DFT results

With r²SCAN, we obtain for V_O with added F near the a-Al₂O₃/a-InGaZn₄O₇ interface (in the amorphous InGaZn₄O₇, 2.2 Å away from interface 1) (remark: one site in one model; a lower structure may be missing; not checked against measurements) an Eb(F) referenced to F interstitial 7.0 Å inside a-InGaZn₄O₇, bound > 0, EF = EV of a-InGaZn₄O₇ of 2.09 eV and an EB, positive when bound, relative to interstitial F 7.0 Å deep in amorphous InGaZn₄O₇, EF at the centre of the amorphous InGaZn₄O₇ gap of 2.09 eV.